| formula | symmetry | method | remark | highest-frequency Γ mode without LO–TO splitting [cm-1] |
|---|---|---|---|---|
| Hf2WV2Se10 | P-3m1, no. 164 | DFT (LDA) | doubtful; without LO-TO splitting | 320 |
| Hf3CdC | Cmcm, no. 63 | PET-OMat-S (machine-learned potential) | without LO-TO splitting | 586 |
| Y6Co4AgAu | I4/mmm, no. 139 | DFT-PBEsol | without LO-TO splitting | 197 |
| Cd3Zn2Te5 | Cm, no. 8 | bond-order (force field) | without LO-TO splitting | 233 |
| Y3Ga2PbGe | Cm, no. 8 | DFT-HSE06 | without LO-TO splitting | 255 |
| Co2RuAl4 | R3m, no. 160 | MACE-MPA-0 (machine-learned potential) | without LO-TO splitting | 316 |
| In2Sb5 | R-3m | PET-OMAD-S (machine-learned potential) | without LO-TO splitting | 102 |
| LaCoGaSi | Cmcm, no. 63 | DFT-HSE06 | without LO-TO splitting | 311 |